Calculated properties

Formula; Space group; Case; Functional; Result
PtZnAu₂; I4/mmm, tetragonal; -; PBEsol; volume 15.7 Å³ per atom
CuNbO₃; C2/m, monoclinic; -3% isotropic strain within the (100) plane; r2SCAN; "energy relative to the unstrained cell 7.101 meV/atom; mean in-plane stress, positive in tension -2.840 GPa"